First-principles data

CCSD(T)//PBE0-D3(BJ) gives the gas-phase reaction SiMe3(OMe) → SiMe2(OMe) + Me a DH_298 (bond dissociation enthalpy) of 388.4 kJ mol⁻¹.